Formula & Symmetry & Method & Result \\
\hline
SrCaAl$_{2}$Si$_{2}$O$_{8}$F$_{2}$ & C2 & DFT (r2SCAN) & average distance from Ca to its 7 nearest neighbors 2.405 Å; average distance from Sr to its 7 nearest neighbors 2.500 Å \\
BaSrCaFeO$_{5}$ & Imm2 & DFT (r2SCAN) & average distance from Ca to its 7 nearest neighbors 2.450 Å \\
SrCaZn$_{2}$Te$_{2}$O$_{10}$ & C2 & hybrid DFT (HSE06) & average distance from Ca to its 7 nearest neighbors 2.483 Å; average distance from Sr to its 7 nearest neighbors 2.582 Å \\